NaAsS2 (#166) (at p = 4.5 GPa) was studied in PBE+D3, where its K_0 equals 71 GPa.